Simulation summary

a GaAlTeSe₂(130) slab (#9) was studied in r²SCAN+rVV10, where its specific surface energy equals 0.51 J m⁻².

an Y₂CrNiSi₄(001) slab (#59) was studied in r²SCAN, where its specific surface energy equals 1.51 J m⁻².

a ZrNb₃Mn₄Sb₄(311) slab (#215) was studied in GGA-PBEsol, where its specific surface energy equals 1.85 J m⁻².

Within r²SCAN, a Ru₂WReO₈(100) slab (#34) is found to have a specific surface energy of 1.81 J m⁻².

an ordered W₀.₅Mo₀.₅S₂(010) slab (#25) was studied in r²SCAN+rVV10, where its specific surface energy equals 0.12 J m⁻².

a Li₂O(112̄0) slab (#174) was studied in r²SCAN (remark: perhaps lowered by a distortion), where its specific surface energy equals 0.74 J m⁻².

The (20-21) surface of TbPtIn (P-62m) was studied in r²SCAN, where its specific surface energy equals 1.22 J m⁻².

The (011) surface of NaSrP (Pnma) was studied in r²SCAN, where its specific surface energy equals 0.67 J m⁻².

a BaAgCuSiSe₄(100) slab (#82) was studied in r²SCAN+rVV10, where its specific surface energy equals 0.45 J m⁻².

a HfRu₃(110) slab (#221) was studied in r²SCAN, where its specific surface energy equals 2.44 J m⁻².

Within r²SCAN+rVV10, a Zn₂In₂S₅(0001) slab (#160) (remark: may be polar) is found to have a specific surface energy of 0.44 J m⁻².

an ordered Zr₀.₅Ti₁.₅Mn₃Co(112̄0) slab (#156) was studied in r²SCAN, where its specific surface energy equals 2.02 J m⁻².

Within GGA-PBEsol, the (100) surface of Co2NbSn (I4/mmm) is found to have a specific surface energy of 1.61 J m⁻².

Within r²SCAN, a HfTi₂Mn₈Zn(112̄) slab (#8) is found to have a specific surface energy of 2.11 J m⁻².

a NiAs-type MnO(202̄1) slab was studied in r²SCAN+U, where its specific surface energy equals 1.13 J m⁻².

a Th3P4-type Hf₃N₄(321) slab was studied in r²SCAN, where its specific surface energy equals 2.10 J m⁻².

a HfNbMn₄Al₂(112) slab (#123) was studied in r²SCAN, where its specific surface energy equals 1.76 J m⁻².

a La₃Co₂Pd₁₈Si₆(001) slab (#71) was studied in r²SCAN, where its specific surface energy equals 1.60 J m⁻².

The (20-21) surface of ZrNb2N2 (P63/mmc) was studied in r²SCAN, where its specific surface energy equals 2.29 J m⁻².

Within r²SCAN, a Fe₁₃Si₂(100) slab (#2) is found to have a specific surface energy of 2.40 J m⁻².

Within r²SCAN, a FeF₃(001) slab (#51) is found to have a specific surface energy of 0.47 J m⁻².

Within r²SCAN, a Ti₇Mn₈Sn₅(116) slab (#119) is found to have a specific surface energy of 1.50 J m⁻².

a FeTe₂(100) slab (#12) was studied in r²SCAN+rVV10, where its specific surface energy equals 0.54 J m⁻².

a UTi(014) slab (#51) was studied in GGA-PBEsol, where its specific surface energy equals 2.24 J m⁻².